{"formula": "gas-phase abstraction MoH2Cp2 + F → MoHCp2 + HF", "xc": "r2SCAN-D4//ωB97X-D3(BJ)", "remark": "the same calculation in ωB97M-V missed its lab check on activation energies", "H(TS) − H(separated reactants) at 298 K on the doublet (S = 1/2) surface [kJ/mol]": -214.3}
{"formula": "Ta(N(CH₃)₂)4(SiH₃) + SiH₃N(CH₃)₂ product channel of the gas-phase Ta(N(CH₃)₂)5 + Si₂H₆ reaction", "xc": "ωB97M-V//ωB97X-D3(BJ)", "remark": "not checked against measurements", "activation enthalpy at 298 K relative to the separated reactants on the singlet surface [kJ/mol]": 91.9}
{"formula": "gas-phase formation of SiH₂F₂ and AlH₂F from SiHF₃ and AlH₃ via ligand exchange", "xc": "PBE0-D3(BJ)//ωB97X-D3(BJ)", "remark": "not checked against measurements", "activation enthalpy at 298 K relative to the separated reactants on the singlet surface [kJ/mol]": -7.7}
{"formula": "gas-phase ligand exchange Rh(C2H4)2(acac) + Si2H6 → RhH(C2H4)2 + CH3C(O)CHC(CH3)OSiH2SiH3", "case": "acac: acetylacetonate", "xc": "PW6B95-D3(BJ)//ωB97X-D3(BJ)", "remark": "not checked against measurements; the saddle lies below the separated products", "activation enthalpy at 298 K relative to the separated reactants on the singlet surface [kJ/mol]": 76.9}